r2SCAN meta-GGA predicts that La2AlSi2 in P4/mbm has an absorption cross section per unit volume of a small sphere in water from 400 to 700 nm of 13 μm²/μm³ and an absorption cross section per unit volume of a small sphere in water from 700 to 1350 nm of 3.9 μm²/μm³.
r2SCAN+rVV10 shifted to the HSE06 gap gives C₂₃H₁₄Br₂O in P-1 a refractive index n at 40° from [010] (λ = 589 nm) of 1.70, an index of refraction at 589 nm for light polarized perpendicular to the ab-plane of 2.09 and a n (λ = 589 nm, E at 16° to a) of 2.17.
r2SCAN meta-GGA predicts that Y₂Co in C2/m has a heat of formation of -0.1 eV atom⁻¹.
r2SCAN meta-GGA predicts that NbPdGa in I4mm has an average volume per atom of 16 Å³/atom.
r2SCAN meta-GGA gives Lu₂MgGe₂ in P4/mbm an average volume per atom of 21 Å³/atom.
r2SCAN+U predicts that NaTlNpCl5 in C2/c has a Np atomic magnetic moment μ(Np) of 3.70 Bohr magnetons.
r2SCAN meta-GGA gives Ca₃Zn₈Ga in R3m a Bader volume averaged over Ca sites of 14.0 Å³, a Bader volume averaged over Zn sites of 19.8 Å³ and a Bader volume averaged over Ga sites of 23.3 Å³.
HSE06 hybrid DFT gives SrLa₃Fe₄O₁₂ in Pm a highest Fe on-site moment magnitude within atom-centered spheres of 3.86 Bohr magnetons.
r2SCAN+U gives Ba5Y8Co4O21 in I4/m a valence-band effective DOS at room temperature of 2.7e+20 per cm³, a spacing between the uppermost valence band and the next one of like spin of 0.00 eV and a separation of the valence-band edges of the two spin channels of 0.10 eV.
r2SCAN meta-GGA gives aluminum tantalate in Cmmm a number of electrons in occupied 3p states per Al atom of 0.6, an occupied Al 3p band center relative to the valence band maximum of -4.30 eV, a number of electrons in occupied 5d states per Ta atom of 2.3, an occupied Ta 5d band center relative to the valence band maximum of -4.54 eV, a number of electrons in occupied 2p states per O atom of 5.0 and an occupied O 2p band center relative to the valence band maximum of -3.07 eV.
r2SCAN meta-GGA gives Sr₂YPd₄Ge₃ in P-4m2 an average volume per atom of 21 Å³/atom.
r2SCAN meta-GGA predicts that ScPtAuIn in F-43m has a reflectivity for light of wavelength 450 nm of 34 %, a reflectivity for light of wavelength 550 nm of 46 %, a reflectivity for light of wavelength 633 nm of 69 % and a reflectivity for light of wavelength 650 nm of 72 %.